First-principles data

β-ZrF<sub>4</sub>(100) surface, reaction Zr* + 4 F* + 2 SiH4(g) → Zr vacancy + ZrH2F2(g) + 2 SiH3F(g) at a top Zr atom (originally bonded to 6 F), A = 1.54 nm² per surface cell / rev-vdW-DF2//r²SCAN+rVV10 (remark: r2SCAN+rVV10 missed its lab check on which materials etch) / overall reaction energy per atom removed 4.91 eV
amorphous AlF<sub>3</sub>, reaction Al* + 3 F* + HI(g) → Al vacancy + AlF2I(g) + HF(g) at a top Al atom (originally bonded to 5 F), A = 1.39 nm² per surface cell / r²SCAN+rVV10 (remark: this method missed its lab check on which materials etch; one site of one small amorphous model) / overall reaction energy per atom removed 4.71 eV
fluorinated α-phase Al<sub>2</sub>O<sub>3</sub>(0001) with 15.3 F per square nanometre, reaction Al* + 3 F* + HNMe2(g) → Al vacancy + AlF2(NMe2)(g) + HF(g) at a top Al atom (originally bonded to 3 O and 3 F), A = 1.37 nm² per surface cell / rev-vdW-DF2//r²SCAN+rVV10 (remark: r2SCAN+rVV10 missed its lab check on which materials etch) / overall reaction energy per atom removed 4.85 eV